Computed values

Task: estimate the PBE0 result for the Sn–F complex (SnIn–FO) in monoclinic InGaZnO4 (space group No. 10) (alloy with ordered site occupancy).
Answer: binding energy Eb for (F_O-Sn_In) (q = +2) formed from F_O (q = +1) + Sn_In (q = +1) (positive = bound) -0.55 eV

Task: estimate the r2SCAN+rVV10 result for a (101) slab of tetragonal Cu2InGaTe4 (space group No. 121) (half a layer of In termination above Te).
Answer: change in distance of the outermost In atoms from the slab midplane on relaxation -0.69 Å

Task: estimate the r2SCAN+rVV10 with HSE06 band edges result for a Co interstitial defect (Co_i) in monoclinic As2Se3.
Answer: transition level ε(+/2+) measured from the VBM 0.37 eV, transition level ε(+/2+) measured down from the CBM 1.63 eV, transition level ε(−/+) measured from the VBM 1.32 eV and transition level ε(−/+) measured down from the CBM 0.68 eV

Task: estimate the DFT-r2SCAN result for a (101) slab of scheelite-type ScVO4 (O termination above O, V and O, from the bulk band edges).
Answer: conduction band minimum below the vacuum level 6.7 eV

Q: What does DFT-r2SCAN give for a (010) slab of monoclinic KYb(BH4)4 (space group No. 15) (2 H termination above 2 H, half a layer of H, 2 B and 2 H)?
A: The surface energy is 0.1 J m⁻².

Q: What does r2SCAN with HSE06 band edges give for As at the P position (AsP) in cubic Ag3Sn2Si3P6 (space group No. 217) (at the chemical potential limit most favorable to the defect)?
A: The formation energy with the Fermi level at midgap is -0.05 eV.

Task: estimate the r2SCAN with HSE06 band edges result for Li at the Mg position (LiMg) in triclinic Mg4TiN4 (space group No. 2) (Wyckoff position 2i (0.24, 0.98, 0.09), at the chemical potential limit that most favours the defect) (remark: further charges may be stable).
Answer: ΔEf(q = 0) with the Fermi energy at the VBM 1.68 eV and ΔEf(q = -1) with the Fermi energy at the VBM 2.43 eV

Task: estimate the DFT-r2SCAN result for the (111) surface of B2 ZrCo (space group Pm-3m) (ending in half a plane of Co over Zr).
Answer: site-projected magnetic moment of the outermost Co atoms 0.84 Bohr magnetons